HSE06 gives the Hf-H pair (Hf_Y–H_i) in cubic O3Y2 (No. 206) (charge -1, spin 1/2, on the Y site with 6 O at a mean 2.28 Å, about C1 symmetry, nucleus: H with 4 Y at 2.28 to 2.37 Å and 5 O at 2.54 to 2.61 Å, part of the defect, 4.23 Å from the atom with the most spin) an eigenvalue of A(¹H) closest to zero of -0.26 MHz, a ¹H A-tensor principal component of second-largest magnitude of -0.29 MHz and a ¹H HFC Azz (principal value of largest magnitude) of 0.92 MHz.
HSE06 predicts that Y on Zr's site next to interstitial H in monoclinic ZrO2 (P21/c) (charge +1, spin 1/2, about C1 symmetry, nucleus: H with 1 O at 0.98 Å and 1 Zr at 2.35 Å, part of the defect, 2.93 Å from the atom with the most spin) (remark: a lower, rearranged state exists) has an eigenvalue of A(¹H) closest to zero of -1.55 MHz, a ¹H A-tensor principal component of second-largest magnitude of -2.92 MHz and a ¹H HFC Azz (principal value of largest magnitude) of 3.59 MHz.